Computed values

Formula; Symmetry; System; Functional; Remark; Result
low quartz (SiO2); -; Ga_{Si}–S_{O} center, defect charge of +1; r2SCAN; such values missed their lab check; "initial-state O 1s binding-energy shift from the perfect crystal (one atom 4.0 Å from the defect's centre, the higher in value of 2 sorts there) 1.21 eV; initial-state Si 2p binding-energy shift from the perfect crystal (one atom 4.2 Å from the defect's centre) 1.38 eV; initial-state O 1s binding-energy shift from the perfect crystal (one atom 4.2 Å from the defect's centre) 0.72 eV"
α-Al2O3; R-3c; Zn on Al's site next to interstitial H, charge 0; r2SCAN; such values missed their lab check; "initial-state O 1s binding-energy shift from the perfect crystal (one atom 2.8 Å from the defect's centre) -0.15 eV; initial-state O 1s binding-energy shift from the perfect crystal (one atom 3.0 Å from the defect's centre) 0.06 eV; initial-state O 1s binding-energy shift from the perfect crystal (one atom 3.7 Å from the defect's centre) 0.02 eV; initial-state O 1s binding-energy shift from the perfect crystal (one atom 4.8 Å from the defect's centre) 0.17 eV; initial-state O 1s binding-energy shift from the perfect crystal (one atom 5.0 Å from the defect's centre) -0.25 eV"
monoclinic HfO2; -; point defect Rh_{Hf}, defect charge of -3; r2SCAN; such values missed their lab check; "initial-state O 1s binding-energy shift from the perfect crystal (one atom 3.1 Å from the defect's centre, the highest in value of 3 sorts there) -0.60 eV; initial-state O 1s binding-energy shift from the perfect crystal (one atom 3.2 Å from the defect's centre, the lower in value of 2 sorts there) -1.34 eV; initial-state O 1s binding-energy shift from the perfect crystal (one atom 3.2 Å from the defect's centre, the higher in value of 2 sorts there) -0.51 eV; initial-state O 1s binding-energy shift from the perfect crystal (one atom 3.6 Å from the defect's centre) -0.53 eV"
rutile GeO2; P42/mnm; Si on Ge's site next to a vacancy of O, charge 0; r2SCAN; such values missed their lab check; initial-state O 1s binding-energy shift from the perfect crystal (one atom 3.6 Å from the defect's centre) -0.43 eV
ZnGaInO4; P2/m; Zn_{Ga}–H_{i} center, ordered rows of gallium and zinc, defect charge 0; r2SCAN; such values missed their lab check; "initial-state O 1s binding-energy shift from the perfect crystal (one atom 1.3 Å from the defect's centre) 0.76 eV; initial-state O 1s binding-energy shift from the perfect crystal (one atom 1.7 Å from the defect's centre) -0.25 eV; initial-state O 1s binding-energy shift from the perfect crystal (mean over 2 atoms 2.6 Å from the defect's centre) -0.35 eV; initial-state O 1s binding-energy shift from the perfect crystal (one atom 2.7 Å from the defect's centre) -0.07 eV; initial-state O 1s binding-energy shift from the perfect crystal (mean over 2 atoms 3.2 Å from the defect's centre) -0.04 eV; initial-state O 1s binding-energy shift from the perfect crystal (mean over 2 atoms 3.7 Å from the defect's centre) 0.28 eV"
ordered Hf0.5Zr0.5O2; Pc; F_{O}–N_{O} center, polar orthorhombic phase, alternating Hf/Zr (001) layers, charge state -2, at the O site coordinated by 2 Zr (2.04–2.16 Å) and 1 Hf (2.13 Å) and the O site coordinated by 2 Hf (2.12–2.24 Å) and 2 Zr (2.15–2.26 Å); r2SCAN; such values missed their lab check; "initial-state O 1s binding-energy shift from the perfect crystal (one atom 4.0 Å from the defect's centre, the higher in value of 2 sorts there) -0.11 eV; initial-state O 1s binding-energy shift from the perfect crystal (one atom 4.1 Å from the defect's centre) -0.26 eV; initial-state O 1s binding-energy shift from the perfect crystal (one atom 6.6 Å from the defect's centre) -0.50 eV"
monoclinic ZrO2; -; point defect Y_{Zr}, defect charge of -1; r2SCAN; such values missed their lab check; "initial-state O 1s binding-energy shift from the perfect crystal (one atom 2.2 Å from the defect's centre, the 3rd highest in value of 3 sorts there) -0.54 eV; initial-state O 1s binding-energy shift from the perfect crystal (one atom 2.2 Å from the defect's centre, the 2nd highest in value of 3 sorts there) -0.45 eV; initial-state O 1s binding-energy shift from the perfect crystal (one atom 2.2 Å from the defect's centre, the highest in value of 3 sorts there) -0.37 eV; initial-state O 1s binding-energy shift from the perfect crystal (mean over 2 atoms 2.3 Å from the defect's centre, the lower in value of 2 sorts there) -0.41 eV; initial-state O 1s binding-energy shift from the perfect crystal (one atom 2.3 Å from the defect's centre, the higher in value of 2 sorts there) -0.27 eV; initial-state O 1s binding-energy shift from the perfect crystal (one atom 2.4 Å from the defect's centre) -0.38 eV"
rutile SnO2; -; Sb_{Sn}–v_{O} center, defect charge of +1; r2SCAN; such values missed their lab check; "initial-state O 1s binding-energy shift from the perfect crystal (mean over 2 atoms 3.7 Å from the defect's centre) 0.62 eV; initial-state O 1s binding-energy shift from the perfect crystal (one atom 4.0 Å from the defect's centre) 0.39 eV"
beta-Ga2O3; C2/m; N_{O}–v_{O} center, charge +1, on the Ga site with 4 O at 1.84 to 1.87 Å, the O site with 4 Ga at 1.87 to 2.08 Å and the O site with 4 Ga at 1.87 to 2.08 Å; r2SCAN; such values missed their lab check; "initial-state O 1s binding-energy shift from the perfect crystal (one atom 2.3 Å from the defect's centre) 0.36 eV; initial-state O 1s binding-energy shift from the perfect crystal (one atom 2.5 Å from the defect's centre) 0.06 eV; initial-state O 1s binding-energy shift from the perfect crystal (one atom 2.6 Å from the defect's centre) 0.45 eV; initial-state O 1s binding-energy shift from the perfect crystal (one atom 2.7 Å from the defect's centre) 0.40 eV; initial-state O 1s binding-energy shift from the perfect crystal (one atom 2.9 Å from the defect's centre, the lower in value of 2 sorts there) -0.09 eV; initial-state O 1s binding-energy shift from the perfect crystal (one atom 2.9 Å from the defect's centre, the higher in value of 2 sorts there) 0.52 eV"
Si2N2O; Cmc21; B on Si's site next to a vacancy of N, charge 0; r2SCAN; such values missed their lab check; "initial-state O 1s binding-energy shift from the perfect crystal (one atom 1.8 Å from the defect's centre) 0.31 eV; initial-state N 1s binding-energy shift from the perfect crystal (one atom 1.9 Å from the defect's centre) 0.33 eV; initial-state N 1s binding-energy shift from the perfect crystal (one atom 2.0 Å from the defect's centre) -0.04 eV; initial-state Si 2p binding-energy shift from the perfect crystal (one atom 2.4 Å from the defect's centre) 0.09 eV; initial-state Si 2p binding-energy shift from the perfect crystal (one atom 2.5 Å from the defect's centre) 0.10 eV; initial-state Si 2p binding-energy shift from the perfect crystal (one atom 2.8 Å from the defect's centre) 0.13 eV"
cubic In2O3; -; point defect Zr_{In}, In site (6 × O, 2.13–2.23 Å), q = +1; r2SCAN; such values missed their lab check; "initial-state O 1s binding-energy shift from the perfect crystal (mean over 2 atoms 2.1 Å from the defect's centre, the lower in value of 2 sorts there) 0.44 eV; initial-state O 1s binding-energy shift from the perfect crystal (mean over 2 atoms 2.1 Å from the defect's centre, the higher in value of 2 sorts there) 0.53 eV; initial-state O 1s binding-energy shift from the perfect crystal (mean over 2 atoms 2.2 Å from the defect's centre) 0.39 eV; initial-state O 1s binding-energy shift from the perfect crystal (mean over 2 atoms 3.8 Å from the defect's centre) 0.37 eV"
cubic Y2O3; Ia-3; N_{O}–v_{O} center, defect charge of -1; r2SCAN; such values missed their lab check; "initial-state O 1s binding-energy shift from the perfect crystal (one atom 2.8 Å from the defect's centre) -0.28 eV; initial-state O 1s binding-energy shift from the perfect crystal (one atom 2.9 Å from the defect's centre, the lower in value of 2 sorts there) -0.34 eV; initial-state O 1s binding-energy shift from the perfect crystal (one atom 2.9 Å from the defect's centre, the higher in value of 2 sorts there) -0.25 eV; initial-state O 1s binding-energy shift from the perfect crystal (one atom 3.2 Å from the defect's centre) -0.33 eV; initial-state O 1s binding-energy shift from the perfect crystal (one atom 3.3 Å from the defect's centre) -0.25 eV; initial-state O 1s binding-energy shift from the perfect crystal (one atom 3.8 Å from the defect's centre) -0.35 eV"
wurtzite ZnO; -; point defect Nb_{Zn}, defect charge of +3; r2SCAN; such values missed their lab check; "initial-state O 1s binding-energy shift from the perfect crystal (one atom 1.9 Å from the defect's centre, the lower in value of 2 sorts there) 2.19 eV; initial-state O 1s binding-energy shift from the perfect crystal (mean over 3 atoms 1.9 Å from the defect's centre, the higher in value of 2 sorts there) 2.27 eV; initial-state O 1s binding-energy shift from the perfect crystal (one atom 2.2 Å from the defect's centre) 1.52 eV"
zircon (ZrSiO4); -; point defect H_{i}, defect charge of -1; r2SCAN; such values missed their lab check; "initial-state O 1s binding-energy shift from the perfect crystal (mean over 2 atoms 2.0 Å from the defect's centre) -0.46 eV; initial-state O 1s binding-energy shift from the perfect crystal (mean over 4 atoms 2.2 Å from the defect's centre) -0.51 eV; initial-state O 1s binding-energy shift from the perfect crystal (mean over 2 atoms 3.3 Å from the defect's centre) -0.68 eV; initial-state O 1s binding-energy shift from the perfect crystal (mean over 3 atoms 3.5 Å from the defect's centre) -0.21 eV"